DFT results

At the ωB97M-V/SMD//B3LYP-D4 level, the intermediate of the TaO(OH)2-OTaO(OH)2 + F⁻ reaction (Ta–O cleavage, aqueous, Ta2O5 cluster model) (2 further explicit waters, etchant at 1 mol/L, a path on which the metal first binds the new group; at this point: with the bond whole and a new group other than water on the metal) shows a Ta-O Wiberg bond order (bond to the leaving group) of 0.85, an intrinsic atomic orbital charge on the central Ta of 1.92 e, an intrinsic atomic orbital charge on the leaving O of -0.85 e and a Ta-F Wiberg bond order (new bond) of 0.59.